DFT-r2SCAN gives Ta2V3Si (P63/mmc) (+3% biaxial strain in the (0001) plane) a unit cell dimension a of 5.069 Å, a c-axis lattice parameter of 8.127 Å, a volumetric mass density of 9.967 g cm⁻³, a nearest-neighbor distance averaged over all atoms of 2.614 Å, a minimum first-shell distance around Ta of 2.896 Å and a longest Ta bond length in the first coordination shell of 3.089 Å.
DFT-PBE predicts that CdGeAs2 (Amm2) has a unit cell dimension a of 8.482 Å, a unit cell dimension b of 8.387 Å, a c-axis lattice parameter of 12.08 Å, a volumetric mass density of 5.176 g cm⁻³, a nearest-neighbor distance averaged over all atoms of 2.518 Å and a minimum first-shell distance around Ge of 2.454 Å. In the lab, CdGeAs2 (I-42d) shows a density of 5.61 g/cm³ (298 K, pycnometry).
DFT-PBEsol predicts that CaHfAg2Sn4 (P4/mmm) has a unit cell dimension a of 4.534 Å, a c-axis lattice parameter of 8.539 Å, a volumetric mass density of 8.601 g cm⁻³, a nearest-neighbor distance averaged over all atoms of 3.080 Å, a minimum first-shell distance around Ag of 3.044 Å and a longest Ag bond length in the first coordination shell of 3.206 Å.
DFT (LDA) gives NaNbO3 (Pna21) (+1.5% biaxial strain in the (001) plane) a unit cell dimension a of 5.519 Å, a unit cell dimension b of 5.441 Å and a volumetric mass density of 4.729 g cm⁻³. Measurements on unstrained NaNbO3 (orthorhombic, Pbcm) find a density of 4.55 g/cm³.